NaPt6Ge4 (space group P-6m2), wavelength: 633, thickness: 10 | r²SCAN, from the optical spectrum | conduction-electron plasma energy: 3.50 eV